Computed values

amorphous SiO2 with a surface OH density of 4.1 nm⁻², band of the Si-O stretch of O bonded to Hf and Si (mixed with the symmetric Hf-O stretch of O bonded to Hf and Si; the higher in wavenumber of 2 such; one mode per cell) at the reacting site after the step O-H* + O-HfI3* → (O)2HfI2* + HI (earlier: HfI4 binds at O-H and loses I as HI), in-plane cell area of 1.5 nm²
functional: rev-vdW-DF2
remark: not checked against measurements; one small patch, and a learned potential made the glass; the product may have lower forms
surface-normal component of the infrared intensity per cell: 230 km/mol